Computed values

With detailed balance with unit sticking on RPBE//rev-vdW-DF2, we obtain for CH3NH2/D0_23-ZrAl3(110) (Al-terminated) (remark: the same calculation in rev-vdW-DF2 missed its lab check on binding energies) a log10 of the desorption rate constant in s⁻¹ at 200 °C of 10.3, a log10 of the desorption rate constant in s⁻¹ at 300 °C of 11.3 and a log10 of the desorption rate constant in s⁻¹ at 400 °C of 12.0.